Computed values

Within r2SCAN, MgHg₂S₃ (space group Cc, No. 9) is found to have a mean S-site bond distance (CN = 4) of 2.529 angstrom.